DFT results

Formula  System  Theory  Remark  Log10 of the reaction probability per collision from the gas (300 °C, if the layer doesn't block it)
the reaction Cu(dmap)2* → Cu(CH3N(CH3)CH2CH(CH2)O)(dmap)* + H* on Al-terminated θ-CuAl2(001) precovered with 1.6 dmap per nm²  1.83 nm² cell, dmap: 1-dimethylamino-2-propoxide  harmonic transition-state theory on optB88-vdW//rev-vdW-DF2  the same calculation in rev-vdW-DF2 missed its lab check on clean surfaces' barriers; the surface itself rearranges; the layer rearranges into a higher form than its reference, and a lower one may exist; a lower path, on which other bonds change too, may exist; may be too fast, as any rise to the separated fragments isn't counted  0.0